* monoclinic FrAgSnCl₂F₄ (C2, #5), (001) biaxial strain, ε = +0.8%: DFT (PBEsol) V/N 25.5 Å³/atom